{"compound": "the reactant complex of the gas-phase ligand exchange ReF6 + TiCl4 → ReClF5 + TiCl3F", "system": "doublet", "method": "ωB97X-D3(BJ)", "Re-F internuclear distance for the bond broken in going from reactants to products [Å]": 1.85, "Re–F Mayer BO (bond cleaved in the reaction)": 0.99, "Ti-Cl internuclear distance for the bond broken in going from reactants to products [Å]": 2.16, "Ti–Cl Mayer BO (bond cleaved in the reaction)": 1.17, "separation of the rhenium and chlorine atoms between which the reaction forms a bond [Å]": 4.10, "Mayer bond index of the Re-Cl bond that the reaction creates": 0.00}